Simulation summary

Within PBE+D3(BJ), phosphorus replacing tellurium (site 8 of 8) in WMo2SnTe8 [Pm, No. 6] (1 in 16) is found to have a near-Fermi-level density of states (DOS, window half-width ≈ 0.4 eV) of 0.471 states/eV per atom.